We ran r2SCAN meta-GGA on monoclinic SbNb2AsO10 (No. 6) ((001) biaxial strain, ε = +2.4%) and found that its mean in-plane stress, positive in tension is 6.891 GPa.